Computed values

Crystal & Symmetry & System & Method & Result \\
\hline
CuCdS2 & P-4m2 & at p = 2 GPa & PBE & change in volume -2.869 % \\
MgPbO2 & Amm2 & - & MACE-MPA-0+D3(BJ) (machine-learned potential) & volume 14 Å³/atom \\